First-principles data

Formula & Space group & Case & Theory & Remark & Result \\
\hline
Cu$_{5}$Pd$_{6}$Ta & - & (010)-oriented slab, about 12 Å thick ({110} on the underlying tetragonal axes), with Au for the outermost Cu & PBEsol & - & mean nearest-neighbour (NN) spacing 2.610 Å; vertical height h between the lowest and highest atoms 10.19 Å; distance from a substituent to the closest unsubstituted atom of the slab 2.616 Å \\
orthorhombic Bi$_{2}$CaSn$_{2}$ & Cmcm & (001) surface plane, 9.2 Å film & PBEsol & - & mean nearest-neighbour (NN) spacing 3.137 Å; film thickness t from the outermost nuclear positions 7.282 Å; shortest nearest-neighbor distance 3.085 Å \\
tetragonal Co$_{2}$NbSc & P4/mmm & (110) surface plane, 8.6 Å film & PBEsol & - & mean nearest-neighbour (NN) spacing 2.484 Å; film thickness t from the outermost nuclear positions 6.793 Å; shortest nearest-neighbor distance 2.376 Å \\
Ruddlesden-Popper Ba2ZrO4 & I4/mmm & (100) surface, 6.3 Å film & HSE06 & - & mean nearest-neighbour (NN) spacing 2.228 Å; film thickness t from the outermost nuclear positions 4.266 Å; shortest nearest-neighbor distance 2.002 Å \\
V3Se4 & C2/m & (010) surface, 6.7 Å film & PBEsol & not the ground state; doubtful & mean nearest-neighbour (NN) spacing 2.378 Å; film thickness t from the outermost nuclear positions 5.724 Å; shortest nearest-neighbor distance 2.326 Å \\
MoPtPd & - & (110) film, about 11 Å thick (on the ordered crystal's own axes), with Ni for the outermost Pd & PBEsol & - & mean nearest-neighbour (NN) spacing 2.622 Å; vertical height h between the lowest and highest atoms 8.915 Å; distance from a substituent to the closest unsubstituted atom of the slab 2.552 Å \\
rhombohedral BaPt$_{3}$ & R$\bar{3}$m & (10$\bar{1}$0) surface plane, 3.9 Å film & r2SCAN & - & mean nearest-neighbour (NN) spacing 2.681 Å; film thickness t from the outermost nuclear positions 3.353 Å; shortest nearest-neighbor distance 2.545 Å \\
tetragonal NbPd$_{2}$ & I4/mmm & (110) surface plane, 11.8 Å film & r2SCAN & - & mean nearest-neighbour (NN) spacing 2.690 Å; film thickness t from the outermost nuclear positions 9.396 Å; shortest nearest-neighbor distance 2.658 Å \\
Ag2Cu7 & C2/m & (100) surface, 5.2 Å film & r2SCAN & - & mean nearest-neighbour (NN) spacing 2.512 Å; film thickness t from the outermost nuclear positions 3.505 Å; shortest nearest-neighbor distance 2.466 Å \\
tetragonal CoPt$_{3}$ & I4/mmm & (100) surface plane, 7.6 Å film & r2SCAN & - & mean nearest-neighbour (NN) spacing 2.647 Å; film thickness t from the outermost nuclear positions 5.787 Å; shortest nearest-neighbor distance 2.624 Å \\
hexagonal In$_{3}$Ir$_{2}$Ti$_{3}$ & P$\bar{6}$2m & (10$\bar{1}$0) surface plane, 12.6 Å film & r2SCAN & - & mean nearest-neighbour (NN) spacing 2.666 Å; film thickness t from the outermost nuclear positions 11.59 Å; shortest nearest-neighbor distance 2.472 Å \\
Mg2GaAl2 & P2/m & (100) surface, 13.0 Å film & r2SCAN & - & mean nearest-neighbour (NN) spacing 2.772 Å; film thickness t from the outermost nuclear positions 11.43 Å; shortest nearest-neighbor distance 2.609 Å \\
Co2N & - & (100) film, about 8 Å thick, with Cu for the outermost Co & PBEsol & - & mean nearest-neighbour (NN) spacing 1.874 Å; vertical height h between the lowest and highest atoms 7.724 Å; distance from a substituent to the closest unsubstituted atom of the slab 1.964 Å \\
Hf4MnFe3 & P4/mmm & (110) surface, 4.4 Å film & PBEsol & - & mean nearest-neighbour (NN) spacing 2.503 Å; film thickness t from the outermost nuclear positions 2.346 Å; shortest nearest-neighbor distance 2.492 Å \\
ordered Ti$_2$CGe$_{0.5}$Sn$_{0.5}$ & P-6m2 & (11-20)-oriented surface, 6.2 Å thick film & r2SCAN & - & mean nearest-neighbour (NN) spacing 2.209 Å; film thickness t from the outermost nuclear positions 5.231 Å; shortest nearest-neighbor distance 1.995 Å \\
monoclinic BBrMg$_{2}$N$_{2}$ & C2/c & (001) surface plane, 12.2 Å film & HSE06 & - & mean nearest-neighbour (NN) spacing 1.776 Å; film thickness t from the outermost nuclear positions 10.33 Å; shortest nearest-neighbor distance 1.311 Å \\